At the PBE+D3(BJ) level, Nb4Se5Te3 [P3m1] shows a density of 6.995 g/cm^3, a mean nearest-neighbour distance of 2.639 Å, a unit cell dimension a of 3.496 Å, a unit cell dimension c of 25.78 Å and an avg. NN distance at the Nb site (6 neighbors) of 2.665 Å.
At the DFT-PBEsol level, zinc-blende Si0.5Ge0.5 shows a density of 3.934 g/cm^3 and a mean nearest-neighbour distance of 2.399 Å.
According to DFT-r2SCAN, Pb3In2O6 [I4/mmm] has a heat of formation of -1.28 eV per atom.
At the SevenNet-l3i5 (machine-learned potential) level, MoRu2Al [Fm-3m] shows a bulk modulus B of 253 GPa.